## tetragonal ordered LiI0.5Br0.5 (I-42d, tetragonal)
vdW-DF-cx results
K0: 17 GPa

## Cu3Ag3Al2 (P-62m)
EAM (force field) results
K0: 94 GPa